DFT results

According to optB88-vdW//rev-vdW-DF2, O2(ads) → 2 O(ads) on Ru(10-15) covered with 5.9 C2H5 nm⁻² (supercell area of 1.35 nm²) (remark: the same calculation in rev-vdW-DF2 missed its lab check on clean surfaces' barriers; the layer has a lower arrangement that the search missed; the layer rearranges into a higher form than its reference, and a lower one may exist; the search may have missed a lower arrangement of the layer; any barrier to entering the layer is left out) has a transition-state energy referenced to the vapour-phase reactant of -2.02 eV.
At the r2SCAN+rVV10//rev-vdW-DF2 level, the surface reaction BH3_ads → BH2_ads + H_ads on Mo(110) with 8.0 × 10¹⁴ cm⁻² of preadsorbed O (supercell area of 1.12 nm²) (remark: the same calculation in rev-vdW-DF2 missed its lab check on clean surfaces' barriers; any barrier to entering the layer is left out) shows a transition-state energy referenced to the vapour-phase reactant of -1.99 eV.